DFT results

Task: estimate the PET-MAD-S 1.6 (machine-learned potential) result for LaLiCu2Ni2 (P-3m1, No. 164) ((10-10)-plane biaxial strain: +2%, cell clamped out of plane).
Answer: energy relative to the unstrained cell 6.266 meV/atom and mean in-plane stress, positive in tension 3.095 GPa